Calculated properties

[the study of adsorption in HSE06+D4 (starting from r2SCAN's structures)] (001)-oriented Cu₃PdSr₄ surface (Pmm2) (remark: on one of two sides that nearly tie): H* adsorption energy ΔE_ads (hybrid DFT, HSE06+D4) = -0.22 eV, HSE06-D4 adsorption energy of CO = -0.77 eV, E_ads(H) − E_ads(CO) (HSE06+D4) = 0.55 eV